| Formula | Symmetry | Case | Functional | Mean density of states in a window of roughly ±0.4 eV centred on EF [states/eV per atom] |
|---|---|---|---|---|
| HfZr4Zn3 | #123 | Nb at the Zr position (next to 4 Hf, 4 Zn and 4 Zr), 1 out of 16 | r2SCAN+SOC | 0.754 |
| Sc4IrZn3 | #123 | Ta at the Sc position, 1 out of 16 | r2SCAN meta-GGA | 0.552 |
| Y8As3Te4Se | R-3m | Zr substituting for Y (next to 3 As and 3 Te), 1 in 16 | DFT (PBEsol) | 0.396 |
| VW2GeSi5 | #107 | - | optPBE-vdW | 0.265 |